DFT results

r2SCAN+rVV10 gives a free-standing (011) film of 8 cation layers cut from monoclinic (P21/c) HfO2 (with 3 HCl taken up on each face per 37 Å² cell) (remark: not checked against measurements) a mean bond length in cation plane 1 from each surface, averaged over both sides of 2.173 angstrom, a mean bond length in cation plane 2 from each surface, averaged over both sides of 2.118 angstrom, a mean bond length in cation plane 3 from each surface, averaged over both sides of 2.123 angstrom and a mean bond length in cation plane 4 from each surface, averaged over both sides of 2.122 angstrom.

r2SCAN+rVV10 gives a free-standing (100) slab of polar orthorhombic (Pca21) Hf0.5Zr0.5O2 with 6 cation layers (polar axis c, Hf and Zr in alternate planes, at -1.5% biaxial strain, bare) (remark: not checked against measurements) an avg. bond length (cation layer no. 1 from the +P surface) of 2.042 angstrom, an avg. bond length (cation layer no. 2 from the +P surface) of 2.105 angstrom, an avg. bond length (cation layer no. 3 from the +P surface) of 2.119 angstrom, an avg. bond length (cation layer no. 4 from the +P surface) of 2.119 angstrom, an avg. bond length (cation layer no. 5 from the +P surface) of 2.106 angstrom and an avg. bond length (cation layer no. 6 from the +P surface) of 2.040 angstrom.